rev-vdW-DF2 run on C54 TiGe2 (Fddd), (001) face, film 10.9 angstroms in thickness finished: average DOS within approximately ±0.2 eV of the Fermi level = 0.765 states/eV per atom
PBE+D3(BJ) run on ordered Hf0.5Ti0.5NBr (P21/m) finished: enthalpy of formation = -1.63 eV atom⁻¹
SevenNet-0 (machine-learned potential) run on m-ZrO2, V_{O}^0 (4-fold site), O-rich case, periodic cell with 24 atoms finished: formation energy = 6.28 eV
DFT-PBEsol run on hafnium sulfide (Hf2S) (P63/mmc), (10-10) face, film 8.7 angstroms in thickness finished: work function Φ = 3.95 eV
DFT-PBE run on Sr2InSbN4 (C2/m), (100) face, film 11.6 angstroms in thickness finished: average nearest-neighbor distance = 2.295 Å, film thickness t from the outermost nuclear positions = 10.82 Å, smallest interatomic separation = 2.118 Å
PBE+D3(BJ) run on 2H-GeC, (10-10) face, H-passivated thin film, t = 8.4 Å finished: ionization potential = 4.46 eV
revPBE run on YAP (YAlO3), (100) face, film 8.0 angstroms in thickness (remark: doubtful: it includes the strain energy of another functional's geometry) finished: γ_surf = 1.19 J m⁻²
MACE-MPA-0 (machine-learned potential) run on Fe2Ni3 intermetallic (C2/m) finished: atomic volume = 11.3 Å³ per atom